| Formula | Symmetry | System | measured | Method | Remark | Result |
|---|---|---|---|---|---|---|
| Sc7Ti22TaW3N33 | P1, triclinic | - | - | r²SCAN | - | formation energy -1.8 eV atom⁻¹ |
| Na2Ag5CuO8 | P-4m2 | - | - | r²SCAN | - | mass of O2 liberated in step 1 per unit mass of starting material 2.7 % |
| U4Tc7Ge6 | Im-3m, cubic | - | - | r²SCAN | - | average volume per atom 17 Å^3/atom |
| Mg9Ni4Cu5Sb9 | I-4m2, tetragonal | - | - | r2SCAN+rVV10 | - | formation energy -0.4 eV atom⁻¹ |
| K2VSbSe2S3 | P21/m | - | - | an optimally tuned hybrid with spin-orbit coupling | - | calculated Eg 3.0 eV |
| KTi2O4 | Pmmn, orthorhombic | - | - | r²SCAN | the magnetic order is undecided | maximum magnetic moment on an individual atom 0.40 μB; magnetisation μ0M 0.00 T; energy of the lowest non-ferromagnetic order relative to the ferromagnetic state 0.0 meV per magnetic atom |
| Ta2NbB6 | P6/mmm, hexagonal | - | - | GGA-PBEsol | - | magnetization M 0.0 μB/atom |
| ScTi5N4 | C2/m | dilute Cu solute | - | r²SCAN | - | ΔH_sol(Cu) 2.81 eV; E_sol(Cu) at the solubility limit 2.88 eV; lattice volume change per dissolved copper atom 0.0 Å³; change in heat of solution ΔH_sol on going from the elemental reference to saturation 0.07 eV |
| Tl(100) surface | Fm-3m, cubic | - | Tl (P63/mmc): work function 3.68 eV (photoelectric) | r²SCAN | - | work function φ 3.5 eV |
| Hf4Sn2N3 | P-6m2, hexagonal | - | - | r²SCAN | - | average volume per atom 16 Å^3/atom |
| Ba2Ti3TaAs4O2 | Pmmm, orthorhombic | - | - | r²SCAN | the magnetic order is undecided | maximum magnetic moment on an individual atom 0.34 μB; magnetisation μ0M 0.00 T; modulus of the electron spin polarization P(EF) 0.00 %; energy of the lowest non-ferromagnetic order relative to the ferromagnetic state -4 meV per magnetic atom |
| Na2Ga2SiSe6 | I4/mcm | - | - | r2SCAN+rVV10 | - | D_calc 4.21 g/cm³; E_hull (compound itself excluded from the hull) 5 meV/atom; cohesion energy 3.55 eV atom⁻¹ |
| BaSc12S14 | P4/mmm, tetragonal | - | - | r²SCAN | - | bulk modulus 83 GPa |
| GdNi7O12(211) surface | Im-3, cubic | - | - | r²SCAN | - | specific surface energy 1.5 J m-2 |
| low-BaSi2O5 | - | carriers: electrons | - | HSE06 with spin-orbit coupling where it matters, at 300 K | - | density of states effective mass for electrons mde with the HSE06 hybrid functional 0.48 m0 |
| Ba2Al2GeO3 | R32, rhombohedral | - | - | r²SCAN | - | magnetization M 0.0 μB/atom |
| Cu2S3 | P3m1 | - | - | r²SCAN | - | magnetization M 0.0 μB/atom |
| Cs2Cd3S4 | Ibam, orthorhombic | - | - | r²SCAN | - | formation energy -1.0 eV atom⁻¹ |
| CaMgBi | I4/mmm, tetragonal | - | - | r2SCAN+rVV10 | - | shear modulus 29 GPa; elastic modulus 71 GPa |
| MgAg3(111) surface | I4/mmm, tetragonal | - | - | r²SCAN | - | specific surface energy 1.1 J m-2 |
| TlAsS3 | Immm | - | - | HSE06 | - | calculated Eg 2.0 eV |
| LaCuMgS3 | Cmcm, orthorhombic | - | - | r²SCAN | - | average volume per atom 19 Å^3/atom |
| B1 TaC(100) surface | - | - | TaC (phase not stated): mean surface energy 1.29 J/m² (1373 K) | LDA | - | specific surface energy 2.0 J m-2 |
| Na4RuIr3Ge4 | P-4m2, tetragonal | - | - | r²SCAN | - | average volume per atom 20 Å^3/atom |
| Mg6Cd4Ti8O9 | P-3m1 | (0001) surface | - | RPBE | on (0001), next to Cd | Ea(H2(g) dissociative adsorption, RPBE) 1.98 eV; RPBE energy of the H2 dissociation transition state relative to the gas-phase molecule and clean surface 1.98 eV; dissociative chemisorption energy of H2 with fragments on neighbouring sites at the RPBE level 1.58 eV |
| Cs3Zn3BiP2 | Cmcm, orthorhombic | - | - | the study of doping limits (r2SCAN, against HSE06's band edges) | - | E_pin(p-type) − E_VBM -0.40 eV; n-type Fermi-level pinning position below the conduction band edge -0.17 eV |
| Li2SrBr4 | Cmc21, orthorhombic | - | - | r²SCAN | - | bulk modulus 25 GPa |
| Ag8ZnGa7O16 | R-3m | - | - | r²SCAN | - | shear modulus 45 GPa; elastic modulus 123 GPa |
| Ba4Hf2Nb4O13 | I4/mmm, tetragonal | - | - | r²SCAN | - | magnetization M 0.0 μB/atom |
| CaFe2O4-type MgAl2O4 | - | - | MgAl2O4 (spinel, Fd-3m): formation enthalpy -549.5 kcal/mol (298.15 K, activity-corrected Al-Mg melt equilibrium) | r²SCAN | - | formation energy -3.2 eV atom⁻¹ |
| Ca3CdSe4(210) surface | Pm-3m, cubic | - | - | r2SCAN+rVV10 | - | specific surface energy 0.8 J m-2 |
| Cr2MnC2 | Cmcm, orthorhombic | - | - | r²SCAN | - | maximum magnetic moment on an individual atom 2.02 μB; magnetisation μ0M 0.00 T; modulus of the electron spin polarization P(EF) 0.00 %; energy of the lowest non-ferromagnetic order relative to the ferromagnetic state -42 meV per magnetic atom |